| Formula | System | Method | Remark | Energy relative to the average O site (charge +1) [eV] |
|---|---|---|---|---|
| interstitial H in amorphous InGaZnO4 (cooled at 270 K/ps) | mean over O sites bonded to 2 Ga + 1 Zn | DFT-r2SCAN | a learned potential made the glass; not checked against measurements | 0.00 |